DFT results

According to r²SCAN, the (10-11) surface of LiGaGe (P63mc) (ending in Ga over LiGe) has a WF of 3.89 eV.

According to r²SCAN, a SrAuSi3(101) slab (I4mm) (Sr termination above Si) has a WF of 2.16 eV.

According to r2SCAN with HSE06 band edges, N_O in Sn(SO3)2 (P21/c) (site 4e at 0.37 0.65 0.58) has a (0/-1) charge transition level above the VBM of 2.52 eV and a (0/-1) charge transition level below the CBM of 1.85 eV.

According to r2SCAN with HSE06 band edges, V_Te in ordered BeTe0.5Se0.5 (I-42d) has a PL band width W(300 K) for electron capture by the +2 state of 0.34 eV.